[r²SCAN+U] Pb3Fe2F12 (P-1): elastic stiffness C44 = 21.6 GPa, elastic stiffness C55 = 29.1 GPa, elastic stiffness C66 = 22.7 GPa, elastic stiffness C14 = 0.9 GPa, elastic stiffness C15 = -5.5 GPa, elastic stiffness C16 = 7.3 GPa
[DFT (r2SCAN)] La2Ir3ZnGe4 (P-4m2): unscreened plasma frequency = 3.77 eV, root mean square (RMS) electron velocity on the Fermi surface = 4.32 ×10⁵ m/s, ρ·λ = 16.0 ×10⁻¹⁶ Ω m², smallest intraband plasma frequency = 1.90 eV, max. plasma freq. = 4.41 eV, ρλ product along the best axis = 12.0 ×10⁻¹⁶ Ω m²